clean TiC(100) surface, etch step XeF2(g) → 2 F (each on 1 Ti) + Xe (on 1 Ti) (XeF2 breaking its Xe-F bond), in-plane supercell area: 1.21 nm2 by r²SCAN+rVV10 => difference in zero-point vibrational energy between the product and the separated reactants 0.01 eV
elementary step H2O* → OH* + H* on Br-covered Mo(110) with 6.2 preadsorbed Br atoms per nm², periodic surface cell of 1.12 square nanometres by rev-vdW-DF2 (remark: this method missed its lab check on clean surfaces' barriers) => ETS − EIS, with the adsorbed reactant as initial state 0.59 eV, reverse activation barrier from the separately adsorbed products 1.73 eV, TS energy shift, covered minus clean surface, gas-referenced 0.23 eV
cubic Al in Fm-3m, cubic, substitutional P (P_{Al}), supercell, N_sites = 108 by r²SCAN => Bader charge on P -1.78 e, shortest P-Al interatomic distance 2.78 Å, number of atoms in the first coordination shell around P 12, Ω_rel -1.6 Å3, one-third of the trace of the elastic dipole tensor -0.9 eV
α-quartz SiO2 in P3_221, trigonal, interstitial Ir atom (Ir_{i}), N↑ − N↓ equivalent to 0 μB at q = -1 and 1 μB at q = -2, higher-lying local minimum at q = -2 by r²SCAN (remark: one vibration describes it poorly; one charge would lose its carrier to a band; from an extrapolated curve; such barriers missed their lab check, and real ones can be far lower) => Marcus barrier for electron capture in charge state -1 0.67 eV